First-principles data

With rev-vdW-DF2, we obtain for N2O adsorbed on (111)-oriented iridium after prior adsorption of 1.9 C₅H₅ groups per nm² (1.61 nm² surface supercell) (remark: the layer rearranges into a lower form than its reference) a shortest adsorbate-to-substrate N–Ir bond distance of 2.01 Å, a shortest adsorbate-to-substrate O–Ir bond distance of 2.06 Å, a N-N bond length of the adsorbed species of 1.22 Å and an internal N-O bond length of the adsorbate of 1.36 Å.